DFT results

Formula; System; Theory; Remark; Centroid of the O K-edge absorption (over 528 to 548 eV, with 1 eV broadening, calibrated to ZnO's measured peak, mean over the 11 sites where it's bonded to 1 Ga and 2 Zn) [eV]; Centroid of the O K-edge absorption (over 528 to 548 eV, with 1 eV broadening, calibrated to ZnO's measured peak, mean over the 3 sites where it's bonded to 2 In and 2 Zn) [eV]; Centroid of the O K-edge absorption (over 528 to 548 eV, with 1 eV broadening, calibrated to ZnO's measured peak, mean over the 3 sites where it's bonded to 1 In, 2 Ga and 1 Zn) [eV]; Centroid of the O K-edge absorption (over 528 to 548 eV, with 1 eV broadening, calibrated to ZnO's measured peak, mean over the 6 sites where it's bonded to 1 In, 1 Ga and 1 Zn) [eV]; Centroid of the O K-edge absorption (over 528 to 548 eV, with 1 eV broadening, calibrated to ZnO's measured peak, mean over the 4 sites where it's bonded to 1 In, 1 Ga and 2 Zn) [eV]
amorphous In-Ga-Zn oxide (In:Ga:Zn = 1:1:4); random O atom, defect-free; r²SCAN with a full core hole; "such values missed their lab check; a learned potential made the glass"; 538.63; 538.29; 538.71; 538.53; 538.56